DFT results

In7AlP4As4 in Pm, monoclinic, neutral V_In (site 5 of 7), 32-atom cell, μ_i = μ_i(pure element) by DFT-LDA (remark: doubtful: it includes the strain energy of another functional's geometry) => formation energy 3.76 eV
Ti3V2C5 in C2/m, monoclinic, neutral Vac_V, 30-atom cell, μ_i = μ_i(pure element) by HSE06 hybrid DFT (remark: doubtful: it includes the strain energy of another functional's geometry) => formation energy 7.10 eV
La3CoAl3Sn2 in P31m, trigonal, neutral V_Al, 27-atom cell, μ_i = μ_i(pure element) by DFT (PBEsol) => formation energy 1.53 eV
ZrCuGaGe in P4/nmm, neutral H interstitial, 32-atom cell, from the pure elements by MACE-MPA-0 (machine-learned potential) => formation energy 0.28 eV
Ca2MgNi4Sb3 in P-4m2, tetragonal, neutral Ni_Sb (4-fold site), 30-atom cell, μ_i = μ_i(pure element) by DFT (PBEsol) => formation energy 2.45 eV
Mg6Pd5Sn in C2/m, monoclinic, neutral N_i, 24-atom cell, μ_i = μ_i(pure element) by DFT-LDA (remark: doubtful: it includes the strain energy of another functional's geometry) => formation energy -0.26 eV
BiGaO3 in Pnma, orthorhombic, neutral Ga_Bi, 40-atom cell, μ_i = μ_i(pure element) by DFT (PBEsol) => formation energy -0.42 eV
CdZn3S2Te2 in Pm, monoclinic, neutral Cd_i, 32-atom cell, μ_i = μ_i(pure element) by HSE06 hybrid DFT => formation energy 2.56 eV
TiTa2VC3 in R3m, neutral V-on-Ta antisite (site 2 of 2), 28-atom cell, from the pure elements by r2SCAN+D3(BJ)-ATM+SOC (remark: doubtful: it includes the strain energy of another functional's geometry) => formation energy 0.48 eV
Sn2Ge4SeTe5 in Pm, monoclinic, neutral Sn_i, 48-atom cell, μ_i = μ_i(pure element) by r2SCAN meta-GGA (remark: doubtful) => formation energy 0.88 eV
In4PAs3 in R-3m, neutral As vacancy (site 2 of 2), 32-atom cell, from the pure elements by PET-OMat-S (machine-learned potential) => formation energy -0.04 eV
V9W4 in R-3m, rhombohedral, neutral Vac_W (16-fold site), in the vanadium-rich limit, using a cell of 52 atoms by r2SCAN meta-GGA => formation energy 5.84 eV
Hf3NbMo2N6 in R3, neutral Hf vacancy (site 1 of 3), 48-atom cell, from the pure elements by TPSS (remark: doubtful: it includes the strain energy of another functional's geometry) => formation energy 4.53 eV
Cd4Hg3S6Se in R3m, rhombohedral, neutral V_S (site 6 of 6), 42-atom cell, μ_i = μ_i(pure element) by BLYP (remark: doubtful: it includes the strain energy of another functional's geometry) => formation energy 0.83 eV
Y3Au2Al in P4/mmm, tetragonal, neutral V_Al, 24-atom cell, μ_i = μ_i(pure element) by r2SCAN+SOC (remark: doubtful: it includes the strain energy of another functional's geometry) => formation energy 1.40 eV
RuRhAl2 in Fm-3m, cubic, neutral Al_Rh, 32-atom cell, μ_i = μ_i(pure element) by DFT (PBEsol) (remark: doubtful) => formation energy 1.45 eV
TaPt3Se8 in P-3m1, trigonal, neutral V_Pt (site 1 of 2), 36-atom cell, μ_i = μ_i(pure element) by rVV10 => formation energy 3.01 eV
ZrAuInSn in Pmmm, orthorhombic, neutral V_Zr, 32-atom cell, μ_i = μ_i(pure element) by DFT (PBEsol) => formation energy 1.33 eV
Sr6N2OF3 in C2/m, monoclinic, neutral V_F (site 1 of 2), 36-atom cell, μ_i = μ_i(pure element) by PET-MAD-S 1.6 (machine-learned potential) => formation energy 6.13 eV
Cd3ZnSe4 in P-43m, cubic, neutral Zn_Cd, 32-atom cell, μ_i = μ_i(pure element) by DFT-LDA => formation energy -0.06 eV
Ta3Au in P4/mmm, tetragonal, neutral Ta_Au, in the tantalum-rich limit, using a cell of 32 atoms by DFT (PBEsol) => formation energy -0.09 eV
Al6PAs3Sb2 in P3m1, trigonal, neutral V_P, 48-atom cell, μ_i = μ_i(pure element) by DFT (PBEsol) => formation energy 3.02 eV
V3Cr3Mn2 in Pmmm, orthorhombic, neutral Vac_V (site 3 of 3), 32-atom cell, μ_i = μ_i(pure element) by optB86b-vdW (remark: doubtful: it includes the strain energy of another functional's geometry) => formation energy 3.78 eV
CaAlSiN3 in P21, neutral O interstitial, 36-atom cell, from the pure elements by PBEsol+D3 (remark: doubtful: it includes the strain energy of another functional's geometry) => formation energy -0.67 eV